Calculated properties

HfTiC2 (space group Pmmn) by DFT (r2SCAN) => density 9.151 g/cm³, mean distance to the nearest neighbour 2.212 Å, lattice constant a 3.176 Å, lattice constant b 4.511 Å, lattice constant c 6.343 Å, mean distance from the Ti site to its 6 nearest neighbours 2.221 Å